Computed values

| crystal | symmetry | method | formation energy [eV per atom] |
|---|---|---|---|
| Na2AcYTe2S2 | P2/m | PET-OMat-S (machine-learned potential) | -1.52 |
| NbAg₂LiSe₂S₂ | P2, monoclinic | LDA | -0.65 |
| Au3Zn | I4/mmm | PET-OMAD-S (machine-learned potential) | -0.14 |
| ordered Cd₀.₂Hg₀.₈S₀.₂Te₀.₈ | Imm2, orthorhombic | PBEsol | -0.20 |
| Al₂NiAgTi₂ | P6̄m2, hexagonal | PET-OMat-S (machine-learned potential) | -0.32 |
| GaTlCl₃F₃ | P1, triclinic | PET-MAD-S 1.6 (machine-learned potential) | -1.70 |
| SnSTe | R3̄m, rhombohedral | r2SCAN+D3(BJ) | -0.27 |
| Sc2Nb2SnGe | Imma | HSE06 | -0.61 |